HSE06 gives Pb3Sn2S3TeSe (space group Cm) (remark: doubtful: it includes the strain energy of another functional's geometry) an E_mix (ref. Pb3Sn2S3Se2 and Pb3Sn2S3Te2, both R3m) of 5.254 meV per atom.